[hybrid DFT (HSE06)] rhombohedral Mg2GaCr3S8 (#166): computed minimum direct energy gap = 2.38 eV
[hybrid DFT (HSE06)] Suzuki-type Li6MgBr8: computed electronic band gap = 6.01 eV
[DFT (r2SCAN)] Cu2AlBS4 (I-4): volume = 16.1 Å³ per atom
[DFT (r2SCAN)] NaCl-type lanthanum mononitride(210): surface energy γ = 0.87 J m⁻²
[DFT (PBEsol)] ullmannite-type PdSbTe: formation energy per atom = -0.40 eV atom⁻¹
[DFT (r2SCAN)] tetragonal CaZrMn4Si4 (#123): volume = 15.3 Å³ per atom
[DFT (r2SCAN)] rhombohedral YHfN2 (#166): bulk modulus K = 223 GPa
[DFT (r2SCAN)] wurtzite CdS (P63mc): formation energy per atom = -0.81 eV atom⁻¹ [experiment: formation enthalpy -162 kJ/mol (α (hexagonal), 298 K)]
[DFT (r2SCAN)] tetragonal Fe4CoGa (#123): volume = 11.9 Å³ per atom
[DFT (r2SCAN)] hexagonal PuGa3 (#194): formation energy per atom = -0.47 eV atom⁻¹
[r²SCANh] orthorhombic ScInS3 (#70): volume = 22.3 Å³ per atom
[r²SCAN+rVV10] tetragonal RhIr5 (#123): crystal density = 21.04 g/cm3, signed distance to the hull of all other phases (positive above) = 6 meV/atom, atomisation energy per atom = 7.31 eV atom⁻¹, electronic DOS g(EF) = 0.89 per eV per atom
[DFT (PBEsol)] tetragonal Ag2Au3(121) (#83): surface energy γ = 1.02 J m⁻²
[G0W0 with the Bethe-Salpeter equation (from r²SCAN)] monoclinic NaTlS3 (#8): G0W0-BSE energy of the first direct exciton = 2.21 eV, Eb (lowest singlet exciton, G0W0 QP levels) = 0.327 eV
[DFT (r2SCAN)] post-perovskite calcium iridate(011): surface energy γ = 1.30 J m⁻²
[the RPA on the spins' coupling] KO3 (I4/mcm) (remark: too small to rank the orders): abs(ΔE_RPA) between FM and the lowest-lying non-FM ordering = 0.8 meV per magnetic atom
[hybrid DFT (HSE06)] monoclinic C6H2N2TeBr2 (#14): computed minimum direct energy gap = 2.42 eV
[DFT (r2SCAN)] bilayer Ruddlesden-Popper Sr3Mo2O7: shear modulus = 74.5 GPa, Young's modulus = 193 GPa
[DFT (r2SCAN)] trigonal Au2ZnGa2(01-11) (#164): surface energy γ = 0.54 J m⁻²
[DFT (r2SCAN)] hexagonal ZrTi2(11-22) (#191): surface energy γ = 1.92 J m⁻²
[r²SCAN+rVV10] tetragonal Tl2HgSnSe4 (#121): volume = 27.9 Å³ per atom
[r²SCAN+rVV10] rhombohedral CdInSbTe (#160): computed minimum direct energy gap = 0.52 eV
[PBEsol+DMFT at 600 K with a fixed double counting, paramagnetic] rhombohedral ScTaC2 (#166): DMFT gap in the paramagnetic phase = 0.0 eV, mass renormalisation factor within DMFT = 1.01, Sommerfeld parameter γ per f.u. in dynamical mean-field theory (DMFT) = 1.3 mJ/(mol K²), highest DMFT-calculated instantaneous local moment along the quantization axis = 1.59 μB, maximum persistent local magnetic moment along one axis in the paramagnetic state (DMFT) = 0.00 μB
[DFT (r2SCAN)] hexagonal KZnP (#194): crystal density = 3.10 g/cm3, signed distance to the hull of all other phases (positive above) = -105 meV/atom, atomisation energy per atom = 2.50 eV atom⁻¹
[DFT (r2SCAN)] tetragonal Tb2NiGa4Ge2 (#139): crystal density = 7.96 g/cm3, signed distance to the hull of all other phases (positive above) = 8 meV/atom, electronic DOS g(EF) = 0.34 per eV per atom
[DFT (r2SCAN)] 5H-BaVO3: crystal density = 6.13 g/cm3, signed distance to the hull of all other phases (positive above) = 68 meV/atom, atomisation energy per atom = 6.01 eV atom⁻¹
[r²SCAN+rVV10] orthorhombic MoGa2(100) (#70): surface energy γ = 1.92 J m⁻²
[DFT (r2SCAN)] monoclinic Hf2Ta2C3 (#12): bulk modulus K = 231 GPa
[hybrid DFT (HSE06)] cubic potassium hexabromotellurate(IV): computed minimum direct energy gap = 2.73 eV
[DFT (r2SCAN)] orthorhombic TiWP2 (#44): volume = 14.7 Å³ per atom
[hybrid DFT (HSE06)] tetragonal Hg3CdS4 (#121): computed minimum direct energy gap = 0.82 eV
[DFT (PBEsol)] YCoGa (Pnma), compare: mixture: V_PBEsol = 17.05 Å³ per atom, energy of formation ΔEf (GGA-PBEsol) = -0.525 eV atom⁻¹, maximum local magnetic moment (PBEsol) = 0.00 μB